Calculated properties

Task: estimate the rev-vdW-DF2 result for the reaction Mo((CH3)3CN)2(N(CH3)2)2* → Mo(CH3C(CH2)(CH3)N)((CH3)3CN)(N(CH3)2)2* + H* on Si-terminated tetragonal MoSi2(112) precovered with 15.7 Si per nm² (1.65 nm² cell) (remark: the surface itself rearranges; the layer rearranges into a lower form than its reference; the search may have missed a lower arrangement of the layer; the layer is metastable).
Answer: TS C···H distance (bond cleavage) 1.69 angstrom, modulus of the imaginary harmonic frequency of the transition structure on a rigid slab 1022 1/cm, net Bader charge on the adsorbate in the activated complex -1.27 e and change in forward activation energy on including zero-point energy -0.22 eV

Task: estimate the rev-vdW-DF2 result for N(CH$_{3}$)$_{3}$* → CH$_{3}$N(CH$_{2}$)CH$_{3}$* + H* on the Al-terminated NiAl(100) surface.
Answer: TS C···H distance (bond cleavage) 1.49 angstrom, modulus of the imaginary harmonic frequency of the transition structure on a rigid slab 1383 1/cm, net Bader charge on the adsorbate in the activated complex -0.83 e and change in forward activation energy on including zero-point energy -0.21 eV

Q: What does rev-vdW-DF2 give for the reaction Ru(EtCp)(dmpd)* + O* → Ru(CH3C(CH)CHC(CH2)CH3)(EtCp)* + OH* on Ru(10-15) precovered with 5.9 O per nm² (1.69 nm² cell, dmpd: 2,4-dimethylpentadienyl) (remark: the barrier may be far too high, as the path may not begin at the reactant's lowest pose; the layer rearranges into a higher form than its reference, and a lower one may exist; the search may have missed a lower arrangement of the layer)?
A: The TS C···H distance (bond cleavage) is 1.36 angstrom, the length of the forming H-O bond in the transition state is 1.22 angstrom, the modulus of the imaginary harmonic frequency of the transition structure on a rigid slab is 1196 1/cm, the net Bader charge on the adsorbate in the activated complex is -0.67 e and the change in forward activation energy on including zero-point energy is -0.18 eV.

Task: estimate the rev-vdW-DF2 result for the reaction TiCpCl3* → Ti(cyclo[CCHCHCHCH])Cl3* + H* on Si/Ti-terminated C54-TiSi2(131) (axes a < b < c) (remark: the barrier may be too low, as DFT didn't follow the whole path; a much lower path may exist; it probably has a faster way to split).
Answer: TS C···H distance (bond cleavage) 1.27 angstrom, modulus of the imaginary harmonic frequency of the transition structure on a rigid slab 43 1/cm, net Bader charge on the adsorbate in the activated complex -1.27 e and change in forward activation energy on including zero-point energy -0.11 eV

Q: What does rev-vdW-DF2 give for the reaction Rh(hfac)(CO)2* + O* → Rh(CF3C(O)CC(CF3)O)(CO)2* + OH* on Rh(211) precovered with 5.6 O per nm² (1.78 nm² cell, hfac: hexafluoroacetylacetonate)?
A: The TS C···H distance (bond cleavage) is 1.44 angstrom, the length of the forming H-O bond in the transition state is 1.27 angstrom, the modulus of the imaginary harmonic frequency of the transition structure on a rigid slab is 1649 1/cm, the net Bader charge on the adsorbate in the activated complex is -1.25 e and the change in forward activation energy on including zero-point energy is -0.22 eV.

Q: What does rev-vdW-DF2 give for the reaction Co(CH2CHCH2)(CO)3* → Co(CH2CHCH)(CO)3* + H* on Co/Si-terminated CoSi(100) precovered with 2.6 CH2CHCH2 per nm² (1.56 nm² cell)?
A: The TS C···H distance (bond cleavage) is 1.47 angstrom, the modulus of the imaginary harmonic frequency of the transition structure on a rigid slab is 528 1/cm, the net Bader charge on the adsorbate in the activated complex is -0.75 e and the change in forward activation energy on including zero-point energy is -0.13 eV.

Q: What does rev-vdW-DF2 give for the reaction Mo((CH3)3CN)2Cl2* → Mo(CH3C(CH2)(CH3)N)((CH3)3CN)Cl2* + H* on Mo(110) precovered with 9.1 NH per nm² (1.75 nm² cell) (remark: the layer has a lower arrangement that the search missed; the layer rearranges into a higher form than its reference, and a lower one may exist)?
A: The TS C···H distance (bond cleavage) is 1.53 angstrom, the modulus of the imaginary harmonic frequency of the transition structure on a rigid slab is 923 1/cm, the net Bader charge on the adsorbate in the activated complex is -1.95 e and the change in forward activation energy on including zero-point energy is -0.15 eV.

Q: What does rev-vdW-DF2 give for the Rh(CH$_{2}$CHCH$_{2}$)(CO)$_{2}$* → Rh(CH$_{2}$CHCH)(CO)$_{2}$* + H* step on a RhSi(011) surface (MnP type, b < a < c) terminated by Si and precovered with 12.6 Si atoms per nm² (1.58 nm² cell) (remark: the surface itself rearranges; the search may have missed a lower arrangement of the layer)?
A: The TS C···H distance (bond cleavage) is 1.44 angstrom, the modulus of the imaginary harmonic frequency of the transition structure on a rigid slab is 729 1/cm, the net Bader charge on the adsorbate in the activated complex is -1.17 e and the change in forward activation energy on including zero-point energy is -0.16 eV.

Q: What does rev-vdW-DF2 give for the reaction Cu(hfac)(cod)* → Cu(CF3C(O)CC(CF3)O)(cod)* + H* on Al-terminated θ-CuAl2(001) precovered with 21.9 Cu per nm² (1.83 nm² cell, cod: 1,5-cyclooctadiene, hfac: hexafluoroacetylacetonate) (remark: the barrier may be far too high, as the path may not begin at the reactant's lowest pose; counts from the reactant's rearranged layer; the top may be too high, as its layer is in a higher form than the reactant's; the layer is metastable)?
A: The TS C···H distance (bond cleavage) is 1.68 angstrom, the modulus of the imaginary harmonic frequency of the transition structure on a rigid slab is 698 1/cm, the net Bader charge on the adsorbate in the activated complex is -0.68 e and the change in forward activation energy on including zero-point energy is -0.17 eV.

Q: What does rev-vdW-DF2 give for the reaction CH4* → CH3* + H* on Al/Sc-terminated Al3Sc(111) precovered with 8.6 CH3 per nm² (1.16 nm² cell)?
A: The TS C···H distance (bond cleavage) is 1.75 angstrom, the modulus of the imaginary harmonic frequency of the transition structure on a rigid slab is 625 1/cm, the net Bader charge on the adsorbate in the activated complex is -0.97 e and the change in forward activation energy on including zero-point energy is -0.15 eV.

Q: What does rev-vdW-DF2 give for the CH$_{3}$CH$_{2}$CH$_{2}$C* → CH$_{3}$CH$_{2}$CHC* + H* step on the (001) face of Al/Cu-terminated η2-CuAl, indexed with b < c < a?
A: The TS C···H distance (bond cleavage) is 1.80 angstrom, the modulus of the imaginary harmonic frequency of the transition structure on a rigid slab is 657 1/cm, the net Bader charge on the adsorbate in the activated complex is -1.88 e and the change in forward activation energy on including zero-point energy is -0.16 eV.

Task: estimate the rev-vdW-DF2 result for the reaction HfCpCl3* → Hf(cyclo[CCHCHCHCH])Cl3* + H* on Hf/N-terminated HfN(100).
Answer: TS C···H distance (bond cleavage) 1.57 angstrom, modulus of the imaginary harmonic frequency of the transition structure on a rigid slab 1065 1/cm, net Bader charge on the adsorbate in the activated complex -1.36 e and change in forward activation energy on including zero-point energy -0.17 eV

Q: What does rev-vdW-DF2 give for the reaction cyclo[CCHCHCHCHCH]* → cyclo[CCCHCHCHCH]* + H* on Si-terminated Mo5Si3(110)?
A: The TS C···H distance (bond cleavage) is 1.56 angstrom, the modulus of the imaginary harmonic frequency of the transition structure on a rigid slab is 827 1/cm, the net Bader charge on the adsorbate in the activated complex is -1.08 e and the change in forward activation energy on including zero-point energy is -0.16 eV.

Task: estimate the rev-vdW-DF2 result for the reaction Ru(chd)(CO)3* → Ru(cyclo[CH2CHCHCHCHCH])(CO)3* + H* on Al-terminated RuAl(100) precovered with 16.1 H per nm² (1.61 nm² cell, chd: 1,3-cyclohexadiene).
Answer: TS C···H distance (bond cleavage) 1.93 angstrom, modulus of the imaginary harmonic frequency of the transition structure on a rigid slab 153 1/cm, net Bader charge on the adsorbate in the activated complex -1.82 e and change in forward activation energy on including zero-point energy -0.13 eV

Task: estimate the rev-vdW-DF2 result for the reaction CH2N* → HCN* + H* on Al-terminated Ni2Al3(10-11).
Answer: TS C···H distance (bond cleavage) 1.92 angstrom, modulus of the imaginary harmonic frequency of the transition structure on a rigid slab 545 1/cm, net Bader charge on the adsorbate in the activated complex -2.52 e and change in forward activation energy on including zero-point energy -0.15 eV

Q: What does rev-vdW-DF2 give for the reaction CH2CHCCCHCHC* → CHCHCCCHCHC* + H* on Ir(100)?
A: The TS C···H distance (bond cleavage) is 1.53 angstrom, the modulus of the imaginary harmonic frequency of the transition structure on a rigid slab is 789 1/cm, the net Bader charge on the adsorbate in the activated complex is -0.83 e and the change in forward activation energy on including zero-point energy is -0.14 eV.